Within r²SCAN-L, Nb2V2B3 [C2/m, no. 12] is found to have an E_f of -0.40 eV/atom.